{"formula": "TaWMoAs3", "sg": "R3, no. 146", "case": "in the TaWMoP3 lattice", "xc": "HSE06", "mean density of states in a window of roughly ±0.2 eV centred on EF [states/eV per atom]": 0.392}
{"formula": "LuAgF4", "sg": "P4/mmm, no. 123", "xc": "r2SCAN", "electron effective mass m* [m_0]": 0.54}
{"formula": "HfZr3Sn2N2", "sg": "P3m1, no. 156", "xc": "PBEsol", "elastic constant C33 [GPa]": 265.4, "elastic constant C44 [GPa]": 96.47, "Poisson's ratio νH in the Hill approximation": 0.281, "polycrystalline longitudinal elastic wave velocity vl [km s⁻¹]": 5.393, "transverse wave speed cT in a polycrystalline solid [km s⁻¹]": 2.974, "θD^el [K]": 385.9}
{"formula": "Ru2PtNi", "sg": "Cmmm, no. 65", "case": "+0.8% equibiaxial strain in (100)", "xc": "AM05", "atomic volume [Å³ per atom]": 13.1}